Simulation summary

formula & space group & theory & remark & formation energy [eV atom⁻¹] \\
\hline
Sc2ZrIn & I-4m2 & DFT-LDA & doubtful: it includes the strain energy of another functional's geometry & -0.27 \\